Calculations on YSc4 (110) in I4/mmm (film thickness 4.7 Å) with rMS-RPBEl yield a D(E) averaged from about 0.2 eV below to about 0.2 eV above E_F of 3.000 states/eV per atom.

With B3PW91, we obtain for ZrMoWO8 in Cc a threshold energy for strong absorption (10 per micrometer) of 5.125 eV, a 589 nm reflectivity of 13.60 %, a refractive index n (λ = 589 nm) of 2.168, an extinction coefficient k at 589 nm of 0.000, a refractive index n (λ = 193 nm) of 2.694 and an extinction coefficient k at 193 nm of 1.195.